First-principles data

Crystal & Symmetry & System & Functional & Remark & Result \\
\hline
Se (selenium) & Cmme & at 4.5 GPa & rVV10 & - & density of states N(E) averaged over approximately E$_{F}$ ± 0.4 eV 0.605 states/eV per atom \\
Zn8AlGa & C2/m & - & LDA & - & calculated E$_{gap}$ 0.00 eV \\
Co4PtNi4 & I4/mmm & - & SevenNet-l3i5 (machine-learned potential) & - & min. optical phonon freq. at Γ (imag. as negative) 132.9 cm^-1 \\
MgPb$_{2}$Se$_{5}$Sn$_{2}$ & R3m & - & r²SCAN & - & density 6.619 g/cm³; nearest-neighbor distance averaged over all atoms 2.958 Å; a-axis length 4.222 Å; c-axis length 52.22 Å; average distance from the Se site to its 6 nearest neighbors 2.998 Å \\
MnPt$_{7}$Si$_{2}$ & I4/mmm & -1% uniaxial strain along [001] & r²SCAN & - & net magnetic moment μ 0.45 μ_B/atom \\
AgAl$_{2}$NiPd$_{2}$ & P3m1 & - & PBEsol & - & density 8.612 g/cm³; nearest-neighbor distance averaged over all atoms 2.535 Å; a-axis length 4.220 Å; c-axis length 5.419 Å; average distance from the Al site to its 14 nearest neighbors 2.811 Å \\
Ga$_{2}$O$_{5}$Si & Pnma & - & r²SCAN & - & a-axis length 7.885 Å; b-axis length 5.943 Å; c-axis length 7.717 Å; density 4.547 g/cm³; nearest-neighbor distance averaged over all atoms 1.707 Å; minimum first-shell distance around Si 1.583 Å \\
AuCoTi$_{2}$ & P4/mmm & - & r²SCAN & - & density of states N(E) averaged over approximately E$_{F}$ ± 0.2 eV 0.973 states/eV per atom; avg. Fermi velocity v$_{F}$ 2.849 10⁵ m/s; spin polarisation near the Fermi level 25.92 %; max. atomic spin moment m$_{s}$ 1.457 Bohr magnetons \\
VWSiC3 & P3m1 & - & LDA & doubtful: it includes the strain energy of another functional's geometry & formation enthalpy 0.24 eV/atom \\
Br$_{6}$CdOs & R$\bar{3}$ & - & PBEsol & - & formation enthalpy -0.49 eV/atom \\
Al$_{4}$RhRu$_{2}$ & R$\bar{3}$m & - & PBEsol & - & c$_{33}$ 289.1 GPa; c$_{44}$ 46.58 GPa; VRH Poisson's ratio 0.328; polycrystalline longitudinal sound velocity 6.234 km s⁻¹; v$_{t}$ (polycrystal) 3.157 km s⁻¹; Debye temperature (elastic) 431.4 K \\
C4H11NO2 & P21/c & at 3 GPa & r2SCAN-L & - & hole conductivity effective mass (directional harmonic mean) 1.380 m_e \\
OsSi$_{2}$V$_{5}$ & P$\bar{4}$m2 & - & PET-OMat-S (machine-learned potential) & - & incompressibility 213 GPa \\
BiS$_{3}$Sc & P$\bar{1}$ & - & HSE06 & - & calculated direct band gap 2.454 eV \\
P$_{5}$TiY$_{4}$ & I4/m & - & PET-OMat-S (machine-learned potential) & - & c$_{44}$ 40.72 GPa; VRH Poisson's ratio 0.237; polycrystalline longitudinal sound velocity 6.183 km s⁻¹; v$_{t}$ (polycrystal) 3.631 km s⁻¹; Debye temperature (elastic) 433.2 K \\
Al$_{2}$C$_{2}$Cr$_{3}$Mo & P3m1 & - & r²SCAN & - & density of states N(E) averaged over approximately E$_{F}$ ± 0.2 eV 0.678 states/eV per atom; Voigt–Reuss–Hill shear modulus 143.0 GPa; Hill Young's modulus E$_{H}$ 348.1 GPa; c$_{11}$ 391.2 GPa; c$_{12}$ 96.74 GPa; c$_{13}$ 122.9 GPa \\